DFT results

## AlGa2B2P5 [R3m]
SCAN+rVV10 results
atomic volume: 16.6 Å3/atom